Calculated properties

compound & symmetry & case & functional & remark & result \\
\hline
Ta2SiS2 & R-3m & nanosheet, 1L & PBE+D3(BJ) & - & cleavage energy 0.58 J/m² \\
titanium orthosilicate (010) & Cmmm & 15.6 Å thick film & PBE & - & electron affinity 6.55 eV \\
WMo2S2Se4 & Cm & nanosheet, 2-layer-thick film & PET-OMAD-S+D3(BJ) (machine-learned potential) & - & cleavage energy 0.90 J/m² \\
tantalum niobium vanadium oxide (Ta2NbVO10) & Pm & - & RPBE & - & formation energy -2.63 eV per atom \\
gallium indium oxide (GaInO3) & R-3 & (0001) surface plane, 4.7 Å thick film & PBEsol & - & surface energy 1.28 J/m² \\
YCo3Ni2 intermetallic & Cmmm & - & PBEsol & - & mean distance from Co to its 6 nearest neighbours 2.384 Å \\
Cd2ZnSeTe2 & Imm2 & - & LDA & - & calculated smallest direct gap 0.507 eV \\
ordered In0.75Ga0.25Se0.5Te0.5 & P3m1 & - & PBE+D3(BJ) & - & lattice constant a 4.125 Å; lattice constant c 16.98 Å; density 5.491 g/cm³; mean distance to the nearest neighbour 2.708 Å; mean distance from Te to its 3 nearest neighbours 2.816 Å \\
ordered Ba0.8Sr0.2 & I4/m & - & PBE & - & density of states within about 0.2 eV of the Fermi level 1.222 states/eV per atom; shear modulus (Hill average) 13.81 GPa; Young's modulus (Hill average) 33.01 GPa; elastic constant C11 35.94 GPa; elastic constant C12 7.09 GPa; elastic constant C13 11.10 GPa \\
ZrTaSnSe5S & - & nanosheet & PBE & - & formation energy -0.83 eV per atom \\
vacancy-ordered double perovskite Rb2WCl6 (111) & Fm-3m & 5.7 Å thick film & r2SCAN+rVV10 & - & work function 4.05 eV \\
ordered Sn0.5Ge0.5O2 (001) & P-421m & 12.2 Å thick film & PBE & doubtful: the gap is so narrow that the bands may be crossed or inverted & calculated band gap 0.07 eV \\